Simulation summary

Compound & Symmetry & Case & Method & ε_inf specified in the AMSET settings \\
\hline
CdAsP & I212121, orthorhombic & temperature: 600, bands: hse06, carriers: electrons, doping: 19 & perturbation theory (r2SCAN) & 11.0 \\